crystal, method, result
"wide sample 4 of the a-Ti0.50(Si,Ge)0.50/Si0.5Ge0.5 interface with the Ge atom at film site 15 replaced by Ga (coordination shell of 5 Ti, 2 Ge and 2 Si)", a tunnelling model on HSE06 with spin–orbit coupling, log₁₀[ρc/(Ω cm²)] -8.79
"B for Si in plane 5 (site 1, with 4 Si as neighbours) at a contact of amorphous Ti0.50Si0.50 on Si, sample 5", "r2SCAN (VASP, relaxed)", ΔE_seg (bulk reference) -0.58 eV; electron SBH shift 0.863 eV; change in volume relative to the undoped structure -11.2 Å³
Σ17(410) grain boundary in Cu with S in hole 1 and O for its roomy atom, "r2SCAN (our DFT code, on a learned potential's structure, mesh ang: 32)", energy of segregation per defect -0.96 eV; specific grain-boundary energy -0.17 J/m²
"substitutional arsenic impurity at the amorphous-Zr0.50Si0.50-on-Si contact (sample 2, atomic plane 2, Si site 2, first shell of 1 Zr and 4 Si)", HSE06 with spin–orbit coupling, ΔE_seg (bulk reference) -0.8 eV; electron SBH shift -0.164 eV
Σ5(310) grain boundary in copper with carbon atoms occupying interstices 1 and 2, r²SCAN, energy of segregation per defect -0.53 eV; specific grain-boundary energy 0.13 J/m²; excess volume per unit grain boundary area 0.632 Å
O on Tc–W–Tc(0001) under +7.5% strain, the mean of r2SCAN and BEEF-vdW, O chemisorption energy at 1/4 ML -3.97 eV; differential adsorption energy of oxygen on going from 1/4 to 1/2 monolayer -3.74 eV; energy of adsorption of additional oxygen from 1/2 up to 1 monolayer coverage -2.67 eV; ΔWF at 1/4 ML coverage 0.18 eV; perpendicular O vibrational frequency at 1/4 ML 446 cm-1; energy cost of switching the first and second atomic layers with O on the surface -0.097 eV atom⁻¹
"a-Ti0.50(Si,Ge)0.50/Si0.5Ge0.5 contact sample 17 with interstitial As in the film (site 3, neighbors: 3 Ti, 2 Ge, 2 Si)", "r2SCAN (VASP, relaxed, force limit: 0.01)", ΔE_seg (bulk reference) -0.72 eV; electron SBH shift 0.132 eV; change in volume relative to the undoped structure 16.5 Å³
a Σ9(221) grain boundary in Cu with S for its tight atom, "LDA (VASP, on a learned potential's structure, mesh ang: 48)", energy of segregation per defect -0.55 eV
oxygen adsorbed on a single atomic layer of platinum on osmium (0001) subjected to +4.5% strain, "r2SCAN (VASP, free layers: 3, k points: 12, layers: 6, spin orbit: False)", O chemisorption energy at 1/4 ML -0.97 eV; perpendicular O vibrational frequency at 1/4 ML 421 cm-1
"In_Si at the a-Ti0.33Si0.67/Si contact (plane 3, site 2, 4 Si neighbours, sample 4)", r²SCAN, change in volume relative to the undoped structure 7.19 Å³; residual ΔE after dopant removal 0.0015 eV; absolute residual volume change after dopant removal 0.092 Å³
Σ = 9 (221) CSL boundary in tungsten (cell multiplied by 2) with S in place of the tightly packed W atom, r²SCAN, energy of segregation per defect -3.40 eV; specific grain-boundary energy 2.10 J/m²; excess volume per unit grain boundary area 0.463 Å; resistance-area product 1.430 fΩ m²
Σ11(113) boundary in Ir with one N interstitial (site 1) per 2-fold supercell, r²SCAN, energy of segregation per defect 0.48 eV; specific grain-boundary energy 0.91 J/m²; excess volume per unit grain boundary area 0.341 Å; resistance-area product 0.352 fΩ m²